According to a mean-field microkinetic model on r2SCAN+rVV10//rev-vdW-DF2 (worse than guessing on published processes), thermal ALD of Mo on Mo(321) from MoH2Cp2, then N2H4 (doses: 10 Pa for 2 s then 100 Pa for 10 s, with 5 s purges) (remark: this model missed its lab check; every site acts as a step edge in the model; the precursor already loosens a ligand as it lands; the model has no sink for the precursor's carbon, so any that stays limits growth; saturation is unsure, as dense layers rebuild the surface; self-limited growth, with solid C favoured) has a net Mo growth per cycle (400 °C) of 0.15 atoms/nm².